Computed values

tetragonal La2MnPt9 [P4/mmm]; PBEsol+DMFT; max. long-lived d moment (PM state): 4.091 μB; maximum equal-time d-shell moment: 4.176 μB
Cu2Sb-type AlGeMn [P4/nmm], Si substituting for Mn, with 12.5% silicon; PBEsol+DMFT; max. long-lived d moment (PM state): 1.629 μB; maximum equal-time d-shell moment: 2.394 μB
rhombohedral CaMoO6Sc2 [R3]; PBEsol+DMFT; max. long-lived d moment (PM state): 1.766 μB; maximum equal-time d-shell moment: 2.122 μB
trigonal S7SeVW3 [P3m1], Sb substituting for Se, 1 out of 4; PBEsol+DMFT; max. long-lived d moment (PM state): 0.507 μB; maximum equal-time d-shell moment: 1.834 μB
trigonal I6MnSbTl [P312], neutral H interstitial, supercell size: 27 atoms; PBEsol+DMFT; max. long-lived d moment (PM state): 4.864 μB; maximum equal-time d-shell moment: 4.877 μB
monoclinic MgO4Ru [P2/c], (001) facet, 7.6 Å slab; PBEsol+DMFT; max. long-lived d moment (PM state): 1.173 μB; maximum equal-time d-shell moment: 1.957 μB
tetragonal GeNi2SbZr2 [I-42d], (110) facet, 8.4 Å slab; PBEsol+DMFT; max. long-lived d moment (PM state): 0.041 μB; maximum equal-time d-shell moment: 1.022 μB; mass enhancement m*/m: 1.050
Hf2NiAsP [P63/mmc]; PBEsol+DMFT; max. long-lived d moment (PM state): 0.030 μB; maximum equal-time d-shell moment: 0.965 μB
tetragonal Mo2O6W [P42/mnm], (001) facet, 12.1 Å slab; PBEsol+DMFT; max. long-lived d moment (PM state): 0.323 μB; maximum equal-time d-shell moment: 1.692 μB; mass enhancement m*/m: 1.287
tetragonal CoGaGe [P4/nmm]; PBEsol+DMFT; max. long-lived d moment (PM state): 0.290 μB; maximum equal-time d-shell moment: 1.377 μB; mass enhancement m*/m: 1.476
tetragonal AsCrMn [P4/nmm], Zn substituting for Mn, 1 out of 8; PBEsol+DMFT; max. long-lived d moment (PM state): 2.791 μB; maximum equal-time d-shell moment: 3.155 μB
ScRhIn5 [P4/mmm]; PBEsol+DMFT; max. long-lived d moment (PM state): 0.017 μB; maximum equal-time d-shell moment: 1.112 μB